Calculated properties

1. ordered Sn0.75Ge0.25Se2 in P-3m1, ultrathin sheet, N = 2 layers: optB86b-vdW ionization potential (IP) 5.98 eV
2. trigonal selenium in P3_221, neutral lattice vacancy, 27-atom host supercell: PBEsol theoretical gap between the highest occupied and lowest unoccupied levels 0.000 eV
3. ZnCdSSe in I212121: PBE mean nearest-neighbour (NN) distance of zinc for a coordination number of 4 2.427 Å
4. aluminum arsenide (AlAs), neutral vacancy on the Al sublattice, arsenic-rich, 32 atoms/cell: MACE-MPA-0 (machine-learned potential) formation enthalpy 2.37 eV